First-principles data

Li₂MgAu intermetallic (F-43m, no. 216) / DFT-r2SCAN / r2SCAN resistivity of a square wire of width 8 nm at 300 K 24.1 μΩ cm